According to r2SCAN ΔSCF on r2SCAN+rVV10 geometries, a surface Ru atom (bonded to 9 Ru, and to Cl of the adsorbate; level with the adsorbate-free surface's top heavy atom; one of 8 alike) beside the adsorbed product of the step TiCl2* → TiCl* + Cl* (earlier: TiCl4 dissociates at its bond to Cl, then the fragment gives Cl to the face) on uncovered (0001) face of ruthenium (surface concentration Γ = 0.99 nm⁻²) (remark: its lab check passed, but had no case like this; the product may have lower forms) has a binding energy of the Ru 3d5/2 photoemission line (zero at the Fermi level, calibrated using one measured line) of 279.75 eV, a Ru 3d5/2 binding energy shift relative to the substrate peak of -0.25 eV, an initial-state contribution to the substrate-referenced ruthenium 3d5/2 binding-energy shift of -0.21 eV and a core-hole screening contribution to the Ru 3d5/2 BE shift relative to the substrate signal of -0.04 eV.